Na2AuH3 (space group R-3m, no. 166), element: H / DFT-PBE / calculated Eg (H fully extracted): 0.00 eV